With r²SCAN, we obtain for amorphous Ru50Ti50 with one added Be atom (largest-void insertion with ionic relaxation, mean of the per-site values) (remark: a learned potential made the glass) a local moment on the Be atom at the top of the lowest migration barrier of 0 μB and a NN distance of Be (saddle point, lowest-barrier hop) of 2.19 angstrom.